First-principles data

compound & symmetry & functional & result \\
\hline
CuZnNiF$_{6}$ & P4$_{2}$nm, tetragonal & r2SCAN+U & per-atom electron population of the occupied F(2p) states 5.8; fluorine 2p band centre (filled states only, valence band top at zero) -3.47 eV \\
Fr$_{2}$RbNiF$_{6}$ & I4/mmm, tetragonal & r2SCAN+U shifted to the HSE06 gap & long-wavelength index of refraction 1.59; ion-clamped dielectric constant 2.51; refractive index at 589 nm 1.60; long-wavelength Δn 0.059; optical anisotropy Δn (589 nm) 0.068; Abbe number V$_{d}$ 44 \\
CaAu$_{4}$Si & Cmcm, orthorhombic & r²SCAN & ε$_{2}$^inter(0.5 eV) 85; ε$_{2}$^inter(0.75 eV) 71; ε$_{2}$^inter(1 eV) 49; ε$_{2}$^inter(1.25 eV) 35; ε$_{2}$^inter(1.5 eV) 26; ε$_{2}$^inter(2 eV) 14 \\
InTiTaO$_{6}$ & P$\bar{3}$1c, trigonal & r2SCAN shifted to the HSE06 gap & long-wavelength index of refraction 2.16; ion-clamped dielectric constant 4.69; refractive index at 589 nm 2.23; long-wavelength Δn 0.146; optical anisotropy Δn (589 nm) 0.157; Abbe number V$_{d}$ 26 \\